crystal, space group, functional, result
Mg7 Nb18 O36, P-3m1, DFT (r2SCAN), density ρ 5.68 g cm⁻³; signed distance to the hull of all other phases (positive above) 102 meV/atom; cohesive energy per atom 6.43 eV per atom; electronic density of states at the Fermi level N(EF) 0.11 per eV per atom
B2 Ga1, P6/mmm, r²SCAN+rVV10, density ρ 5.44 g cm⁻³; signed distance to the hull of all other phases (positive above) 388 meV/atom; cohesive energy per atom 4.82 eV per atom; electronic density of states at the Fermi level N(EF) 0.15 per eV per atom
N6 Nb5 Pd2 W2, R3m, r²SCAN+rVV10, density ρ 10.77 g cm⁻³; signed distance to the hull of all other phases (positive above) 29 meV/atom; cohesive energy per atom 6.89 eV per atom; electronic density of states at the Fermi level N(EF) 0.21 per eV per atom
Na2BaO2, P-3m1, r²SCAN+rVV10, density ρ 4.31 g cm⁻³; signed distance to the hull of all other phases (positive above) 6 meV/atom; cohesive energy per atom 3.99 eV per atom
C1 F6 O2 Te1, Cmmm, r²SCAN+rVV10, density ρ 3.41 g cm⁻³; signed distance to the hull of all other phases (positive above) 9 meV/atom; cohesive energy per atom 4.08 eV per atom
Cu1 Se32 Zn32, R3m, DFT (r2SCAN), density ρ 5.27 g cm⁻³; signed distance to the hull of all other phases (positive above) 44 meV/atom; cohesive energy per atom 2.82 eV per atom; electronic density of states at the Fermi level N(EF) 0.06 per eV per atom
InSn3, P-4m2, r²SCAN+rVV10, density ρ 7.15 g cm⁻³; signed distance to the hull of all other phases (positive above) 100 meV/atom; cohesive energy per atom 3.16 eV per atom; electronic density of states at the Fermi level N(EF) 0.48 per eV per atom
TaPt3, Pmmn, DFT (r2SCAN), density ρ 20.39 g cm⁻³; signed distance to the hull of all other phases (positive above) -75 meV/atom; cohesive energy per atom 7.02 eV per atom; electronic density of states at the Fermi level N(EF) 0.32 per eV per atom